Simulation summary

Bi2 Ni1 O8 Pt1 (space group P2/m, #10) by hybrid DFT (HSE06) → density of states within about 0.4 eV of the Fermi level 0.017 states/eV per atom, largest spin moment on one atom 1.711 μB
Cu5 Ga6 Sc1 Si1 (space group P1, #1), well-separated dopants by hybrid DFT (HSE06) → density of states within about 0.4 eV of the Fermi level 0.213 states/eV per atom
Ag2La4HgSn (space group Pmmm) by OFR2 → density of states within about 0.4 eV of the Fermi level 0.947 states/eV per atom
MgNiSi (space group P4/nmm), neutral Mg interstitial, 48-atom cell by r²SCAN+rVV10 (remark: doubtful: a label or description may not fit the structure that was computed) → density of states within about 0.4 eV of the Fermi level 0.466 states/eV per atom
Hf4 In1 Mg1 N2 (space group P-6m2, #187), neutral nitrogen vacancy (V_N), supercell size: 32 atoms by hybrid DFT (HSE06) → density of states within about 0.4 eV of the Fermi level 0.410 states/eV per atom
C1 Si4 (space group Imm2, #44), bismuth at the silicon position (Bi_Si) (site 2 of 5), sublattice concentration 1/40 by HSE12s → density of states within about 0.4 eV of the Fermi level 0.084 states/eV per atom
Co1 Mn1 Ni8 Pd2 (space group P-1, #2) by DFT (r2SCAN) → density of states within about 0.4 eV of the Fermi level 0.898 states/eV per atom, spin polarisation near the Fermi level -66.19 %, largest spin moment on one atom 3.692 μB
Ga3 Pt1 Zr4 (space group Pmm2, #25), palladium at the platinum position (Pd_Pt), sublattice concentration 1/4 by DFT (PBEsol) → density of states within about 0.4 eV of the Fermi level 0.749 states/eV per atom
Nb2 Ru3 Y1 (space group P4/mmm, #123) by DFT (r2SCAN) → density of states within about 0.4 eV of the Fermi level 0.746 states/eV per atom
Al2 Ba1 Pt2 (space group Cmme, #67), tin at the aluminum position (Sn_Al) (4-fold site), sublattice concentration 1/12 by DFT (PBEsol) → density of states within about 0.4 eV of the Fermi level 0.548 states/eV per atom
Zr3TiWSi3 (space group P-6c2), Hf substituting for Ti, 1 in 4 by BLYP → density of states within about 0.4 eV of the Fermi level 0.621 states/eV per atom
Ge1 Hf1 Ti1 (space group P4/nmm, #129), niobium at the hafnium position (Nb_Hf), sublattice concentration 1/8 by optB88-vdW → density of states within about 0.4 eV of the Fermi level 0.768 states/eV per atom
Cr2 Mn1 Ta3 (space group Cmmm, #65) by DFT (LDA) → density of states within about 0.4 eV of the Fermi level 0.812 states/eV per atom
Au1 Pd3 Sb6 Sn2 (space group R-3, #148), neutral palladium-on-tin antisite (Pd_Sn), supercell size: 24 atoms by DFT (r2SCAN) → density of states within about 0.4 eV of the Fermi level 0.360 states/eV per atom
AlB2-type tantalum diboride, niobium at the tantalum position (Nb_Ta), sublattice concentration 1/8 by DFT (LDA) → density of states within about 0.4 eV of the Fermi level 0.312 states/eV per atom
Ge1 La2 Ni2 Si1 (space group P4mm, #99) by MVS → density of states within about 0.4 eV of the Fermi level 0.772 states/eV per atom
Co3 Mo1 Rh3 Ta1 (space group P-6m2, #187), neutral molybdenum-on-cobalt antisite (Mo_Co), supercell size: 24 atoms by hybrid DFT (HSE06) → density of states within about 0.4 eV of the Fermi level 0.428 states/eV per atom, spin polarisation near the Fermi level -18.62 %, net spin moment of the cell 13.34 μB, largest spin moment on one atom 1.956 μB
Cu2 Pd10 Re1 Ti3 (space group Pmmm, #47) by DFT (PBEsol) → density of states within about 0.4 eV of the Fermi level 1.090 states/eV per atom, spin polarisation near the Fermi level 11.00 %, largest spin moment on one atom 1.706 μB, energy of mixing from Ti2Pd5Cu and Re2Pd5Cu in the I4/mmm structure 4.468 meV/atom
ordered Ta0.125Nb0.875 (space group I4/mmm, #139), neutral nitrogen interstitial defect (N_i), supercell size: 32 atoms by hybrid DFT (HSE06) → density of states within about 0.4 eV of the Fermi level 1.033 states/eV per atom
Cu3Au-type PtCu3, lutetium at the platinum position (Lu_Pt), sublattice concentration 1/8 by vdW-DF2 → density of states within about 0.4 eV of the Fermi level 0.368 states/eV per atom
Ga1 Ni1 Ru2 Sc4 (space group R-3m, #166) by r²SCAN+rVV10 → density of states within about 0.4 eV of the Fermi level 0.484 states/eV per atom
Hf1 Pt1 Te4 (space group P-3m1, #164), neutral platinum vacancy (V_Pt), supercell size: 24 atoms by rev-vdW-DF2 → density of states within about 0.4 eV of the Fermi level 0.374 states/eV per atom
Sr3Cu2Fe2As4 (space group P-3m1), neutral Fe-on-Cu antisite, 33-atom cell by DFT (r2SCAN) (remark: doubtful: the run may have ended in a false, metastable or unconverged electronic or spin state) → density of states within about 0.4 eV of the Fermi level 0.409 states/eV per atom, spin polarisation near the Fermi level -35.55 %
Hf3Co2Ni2Si5 (space group Pmm2), neutral Hf vacancy (site 2 of 2), 24-atom cell by hybrid DFT (HSE06) → density of states within about 0.4 eV of the Fermi level 0.319 states/eV per atom, spin polarisation near the Fermi level 1.96 %, net spin moment of the cell 2.93 μB, largest spin moment on one atom 1.856 μB